Computed values

We ran r2SCAN on C13H7CdNO5 [P-1] and found that its r2SCAN gap without SOC is 3.18 eV.
We ran r2SCAN on YMgNiCu [F-43m] and found that its minimum Mg–Ni interatomic distance is 2.83 Å and its minimum Y–Cu interatomic distance is 2.83 Å.
When Tl4UO2(PO4)2 [P4_2/nmc] is calculated with r2SCAN, the zz component of the Tl electric-field-gradient tensor in its principal axis system is 2.00 ×10²¹ V/m², the Tl quadrupolar asymmetry parameter η_Q is 0.10, the zz component of the U electric-field-gradient tensor in its principal axis system is 83.6 ×10²¹ V/m², the U quadrupolar asymmetry parameter η_Q is 0.00, the zz component of the P electric-field-gradient tensor in its principal axis system is -2.78 ×10²¹ V/m² and the P quadrupolar asymmetry parameter η_Q is 0.94.
We ran r2SCAN on Sc2Co2Si [C2/c] and found that its C44 is 46.1 GPa, its C55 is 58.9 GPa, its C66 is 68.5 GPa, its C15 is -18.0 GPa, its C25 is 13.2 GPa and its C35 is -9.1 GPa.
When BaBiO2I [Cmcm] is calculated with r2SCAN, the hydrostatic pressure coefficient of the energy gap is -37.5 meV/GPa, the calculated bandgap volume deformation potential α_V is 1.24 eV, the calculated slope of the minimum direct gap vs. ln(V/V_0) is -1.58 eV and the bulk modulus B is 32.9 GPa.
We ran r²SCAN+rVV10 on LaMg2Bi2 [P-3m1] and found that its lightness in the CIE L*a*b* color space is 71, its redness (a*) is -1, its b* coordinate in CIELAB colour space is 2 and its CIELAB chroma is 2.
When Fe2Pd6Au [C2/m] is calculated with r2SCAN, the Fe 3d orbital occupancy per atom is 6.4, the occupied Fe 3d band center relative to the Fermi level is -3.87 eV, the Pd 4d orbital occupancy per atom is 9.4, the occupied Pd 4d band center relative to the Fermi level is -2.80 eV, the Au 5d orbital occupancy per atom is 9.7 and the occupied Au 5d band center relative to the Fermi level is -4.66 eV.
We ran r2SCAN on Ba3RhAg [P2_1/m] and found that its minimum Ba–Rh interatomic distance is 2.71 Å and its minimum Ba–Ag interatomic distance is 3.48 Å.
When HoLu2N3 [P-3m1] is calculated with r2SCAN, the electron DOS mass m_de is 0.54 m_e, the CB effective density of states at 300 K is 9.9e+18 cm^-3, the CB1–CB2 separation is 3.68 eV, the hole effective mass m_h* is 0.46 m_e, the m*_DOS,h is 1.1 m_e and the hole effective density of states (Nv) at 300 K is 2.8e+19 cm^-3.
When SrInSn [P-6m2] is calculated with r2SCAN, the spectral width of the indefinite-permittivity range is 0.00 eV and the mean imaginary dielectric constant ε₂ due to interband transitions at wavelengths of 800 to 2500 nm is 15.
When LaIrGa4 [Cmcm] is calculated with r2SCAN, the ω_p is 4.27 eV, the root-mean-square Fermi velocity is 6.69 ×10⁵ m/s, the electrical resistivity times electron MFP is 19.0 ×10⁻¹⁶ Ω m², the lowest plasma frequency ω_p is 2.93 eV, the largest principal value of ω_p is 5.37 eV and the ρλ along the most favorable axis is 11.7 ×10⁻¹⁶ Ω m².
We ran r2SCAN on Gd3Y5O12 [P1] and found that its VBM offset between the two spin channels is 0.09 eV and its energy of the other spin channel's band edge above the conduction band minimum is 0.03 eV.
We ran r²SCAN+rVV10 on Tl2PrYSe4 [P2/m] and found that its minimum Y–Se interatomic distance is 2.88 Å, its minimum Pr–Se interatomic distance is 2.97 Å and its minimum Tl–Se interatomic distance is 3.26 Å.
When Fe2Pt9Zn [P4/mmm] is calculated with r2SCAN, the mean Bader atomic volume of iron is 9.4 Å³, the mean Bader atomic volume of platinum is 16.4 Å³ and the mean Bader atomic volume of zinc is 9.8 Å³.
When SrCaAgGa [Amm2] is calculated with r2SCAN, the minimum Ag–Ga interatomic distance is 2.73 Å, the minimum Ca–Ag interatomic distance is 3.12 Å and the minimum Sr–Ga interatomic distance is 3.32 Å.
We ran r2SCAN on YZn5 [P6/mmm] and found that its C11 is 153 GPa, its C12 is 61.1 GPa, its C13 is 52.7 GPa, its C33 is 190 GPa and its C44 is 67.0 GPa.
When Mg4In5Ga [P-1] is calculated with r2SCAN, the maximum ρλ over the transport axes is 12.4 ×10⁻¹⁶ Ω m².
We ran r2SCAN on LaAu9Zn3 [C2/m] and found that its imaginary part of the interband dielectric function at 3 eV is 7.8 and its imaginary part of the interband dielectric function at 5 eV is 5.5.
We ran r2SCAN on La2MnPt7P3 [I-4m2] and found that its mean Bader atomic volume of lanthanum is 19.1 Å³, its mean Bader atomic volume of manganese is 10.5 Å³, its mean Bader atomic volume of platinum is 19.7 Å³ and its mean Bader atomic volume of phosphorus is 14.4 Å³.
When BaUS3 [Imma] is calculated with r²SCAN+rVV10, the net magnetization is 0.17 T.
When pyrochlore Hg2Co2SF6 is calculated with r²SCAN+U, the zz component of the Co electric-field-gradient tensor in its principal axis system is 9.36 ×10²¹ V/m², the Co quadrupolar asymmetry parameter η_Q is 0.02, the magnitude of the Co quadrupole coupling constant is 95.1 MHz, the frequency of the uppermost Co NQR line is 20.4 MHz, the zz component of the S electric-field-gradient tensor in its principal axis system is 0.00 ×10²¹ V/m² and the zz component of the F electric-field-gradient tensor in its principal axis system is 5.43 ×10²¹ V/m².
We ran r²SCAN+rVV10 on BeCl2·4H2O [P2_1/c] and found that its avg. Bader charge (Be) is 1.77 e, its avg. Bader charge (O) is -1.35 e, its avg. Bader charge (H) is 0.64 e and its avg. Bader charge (Cl) is -0.73 e.
We ran r2SCAN on Ca2AgIn5 [I4/mmm] and found that its Ca 3d projected DOS at the Fermi level (states/eV per Ca atom) is 0.51, its Ag 4d projected DOS at the Fermi level (states/eV per Ag atom) is 0.067, its In 5s projected DOS at the Fermi level (states/eV per In atom) is 0.063 and its In 5p projected DOS at the Fermi level (states/eV per In atom) is 0.41.
We ran r2SCAN on Zn2Al2Sn [I4/mmm] and found that its formation energy from the elements is 0.14 eV/atom.